formula & symmetry & functional & V/N [Å^3/atom] \\
\hline
NbWSi & Pnma & SG4 & 15.3 \\
GaAl4As4Bi & I-4m2 & GFN1-xTB (tight binding) & 24.9 \\